Calculated properties

rhombohedral Y3PtTeI2 (space group R3m) (wavelength: 633, thickness: 10) was studied in r²SCAN, from the optical spectrum, where its ω_p,intra equals 1.87 eV.